Computed values

crystal	method	E_form [eV/atom]
L12 Fe₃Ge	DFT (PBEsol)	-0.1